First-principles data

tetragonal CCoFe₂Lu in P4/mmm, #123, in the unit cell of ScFe₂CoC / r²SCAN+rVV10 / density of states within about 0.2 eV of the Fermi level: 0.930 states/eV per atom / spin polarisation near the Fermi level: -37.50 % / largest spin moment on one atom: 2.049 μB
monoclinic ordered Sn₂Ge₀.₅Si₀.₅C in Pm, #6 / SCAN / density of states within about 0.2 eV of the Fermi level: 0.194 states/eV per atom
V4Fe5Ga in P4/mmm / WC / density of states within about 0.2 eV of the Fermi level: 1.084 states/eV per atom / spin polarisation near the Fermi level: 60.07 % / largest spin moment on one atom: 0.951 μB
tetragonal HfInV₂ in P4/mmm, #123, in the unit cell of HfZr₂In / PBEsol / density of states within about 0.2 eV of the Fermi level: 1.468 states/eV per atom / spin polarisation near the Fermi level: -4.80 % / shear modulus (Hill average): 22.08 GPa / Young's modulus (Hill average): 51.04 GPa / elastic constant C11: 35.91 GPa / elastic constant C12: 7.94 GPa
tetragonal Ge₂NbSc₂Ti in P4̄m2, #115, under biaxial strain of +1.5% in the (001) plane / r²SCAN / density of states within about 0.2 eV of the Fermi level: 0.663 states/eV per atom / energy relative to the unstrained cell: 5.056 meV/atom / mean in-plane stress, positive in tension: 3.246 GPa
PdCu4In3 in P3m1 / PBEsol / density of states within about 0.2 eV of the Fermi level: 0.382 states/eV per atom
tetragonal AlC₂Nb in P4/mmm, #123 / LDA / density of states within about 0.2 eV of the Fermi level: 0.231 states/eV per atom / mean Fermi velocity: 4.819 10⁵ m/s
tetragonal BCaPb₂Ru₂ in P4/mmm, #123, in the unit cell of CaRu₂BGe₂ / r²SCAN / density of states within about 0.2 eV of the Fermi level: 0.353 states/eV per atom
ScHfAu4 in C2/m, +3% shear strain between [001] and [010] / PBEsol / density of states within about 0.2 eV of the Fermi level: 0.220 states/eV per atom / energy relative to the unstrained cell: 5.799 meV/atom / shear stress: 3.433 GPa
HfAu4Zn in F-43m / OFR2 / density of states within about 0.2 eV of the Fermi level: 0.401 states/eV per atom
ZrPt3 in I4/mmm, on the lattice of ZrAl3 / MS2 / density of states within about 0.2 eV of the Fermi level: 0.480 states/eV per atom / mean Fermi velocity: 4.596 10⁵ m/s
YC in P-6m2 / HSE06 / density of states within about 0.2 eV of the Fermi level: 0.527 states/eV per atom / mean Fermi velocity: 5.140 10⁵ m/s / energy relative to the Cmcm structure: 465.3 meV/atom